First-principles data

- zinc-blende InP (F-43m), C on P's site, charge -1: DFT-PBEsol d(C–In) for the 4 closest In atoms 2.24 Å, C–In stretching force constant for the 4 nearest In neighbors 6.8 eV/Å²
- bixbyite In2O3 (Ia-3), C on O's site, charge +4, C relaxed off the site, like an interstitial beside a vacancy: DFT-HSE06 d(C–In) for the 5th closest In atom among the neighbours of C and of its initial site 4.59 Å